| compound | system | method | remark | ¹⁷O quadrupolar coupling constant C_Q [MHz] | η (EFG) |
|---|---|---|---|---|---|
| amorphous InGaZnO4 quenched at 270 K/ps | O atom (bonded to 2 In and 2 Zn; 3.39 Å from the defect) at interstitial H (charge +1; as a hydroxyl; nearest metals In at 2.5 Å, Zn at 2.5 Å, Zn at 2.7 Å, Zn at 2.7 Å and In at 2.7 Å) | DFT (r2SCAN) | such values missed their lab check; a learned potential made the glass | -2.28 | 0.75 |